Formula  Case  Functional  Remark  Binding energy of one atom to the rest of the adsorbed cluster, relative to an isolated adatom (positive if bound) [eV]
Nb_5 cluster on a 1T-HfS2 monolayer  lowest form found, unreacted with the surface  r2SCAN+rVV10  this method missed its lab check; rests on an intact structure that is metastable against reacting with the surface  0.51
a 6-atom Cu cluster on bare InP(110)  lowest form found, unreacted with the surface  r2SCAN+rVV10  this method missed its lab check; an atom lies within the surface; may include a change of the surface itself; includes the cost of raising sunken adatoms to the surface; includes a change of depth between the clusters; the intact adatom is only metastable; rests on an intact structure that is metastable against reacting with the surface; the flat form isn't level  0.74